[r2SCAN] Mn in the Σ5 (001) twist grain boundary of FCC Rh, solute coverage of one atom per 0.72 nm² (remark: only its sign was checked against measurements): Rice-Wang change in the work of separation per solute atom (negative if embrittling) (solute at its most stable site on either fracture surface) = -0.15 eV, change in the work of separation per area (solute at its most stable site on either fracture surface) = -0.03 J/m²